WC predicts that cubic PbVO3 (Pm-3m) (remark: doubtful: the k-mesh, or the interpolation on it, may be too coarse) has a DOS spin polarization near EF of 18.60 % and a max. atomic spin moment ms of 0.329 μ_B.

PBEsol predicts that ZrVGe (zirconium vanadium germanide) (I4/mmm, #139) has a N(E) within ~0.2 eV of EF of 0.575 states/eV per atom.

r2SCAN predicts that NaBaCdBi (F-43m) has a calculated minimum direct energy gap of 0.650 eV.

r2SCAN predicts that WMo2Ge2Si4 (C2/m, #12) has a cell volume per atom of 13.9 Å^3/atom.

r2SCAN gives antifluorite K2O (Fm-3m) a Poisson's ratio (Voigt–Reuss–Hill average) of 0.302, a longitudinal sound speed in the polycrystalline material of 4.638 km/s, a vt (polycrystal) of 2.470 km/s and a Debye temperature ΘD from the average sound velocity of 295.6 K.

PBEsol gives UNiP2 (P4/nmm) a C13 of 123.7 GPa, a C33 of 198.0 GPa, a C44 of 82.94 GPa, a max. atomic spin moment ms of 1.071 μ_B, a Poisson's ratio (Voigt–Reuss–Hill average) of 0.301 and a longitudinal sound speed in the polycrystalline material of 5.108 km/s.

HSE06 gives TiCrP (P-62m) (+0.8% biaxial strain in the (0001) plane) a calculated energy band gap of 0.00 eV.

GW (G0W0 from PBE) gives In2Zn2O5 (indium zinc oxide) (P-3m1, #164) a calculated minimum direct energy gap of 2.029 eV.